{"compound": "beta-Si3N4", "system": "B atom occupying a Si lattice site next to a Ti atom occupying a Si lattice site (BSi–TiSi), charge -1, atom: B with 4 N at 1.56 to 1.67 Å, part of the defect", "method": "r2SCAN meta-GGA", "ground-state partial charge on boron from Bader analysis [e]": 2.23}
{"compound": "cubic B1 N1", "space_group": "F-43m, #216", "system": "Mg atom occupying a B lattice site next to a N vacancy (MgB–VN), charge state -2", "method": "r2SCAN meta-GGA", "remark": "the ground state's spin is unsure", "Bader charge on a single B atom at 1.5 Å from the defect centre [e]": 0.68, "average Bader charge of 2 B atoms 1.9 Å from the defect center [e]": 1.40, "average Bader charge of 3 N atoms 2.3 Å from the defect center [e]": -2.23, "average Bader charge of 2 N atoms 2.6 Å from the defect center (lower-valued of 2 types at that distance) [e]": -2.17, "q_Bader(N) for one atom 2.6 Å from the defect center (higher of 2 distinct values at this distance) [e]": -2.11, "Bader charge on a single N atom at 2.7 Å from the defect centre [e]": -2.12}